{"compound": "ZnH₄C₄O₄", "space_group": "C2, no. 5", "method": "r2SCAN", "mean screening shift of C 1s [eV]": 1.77}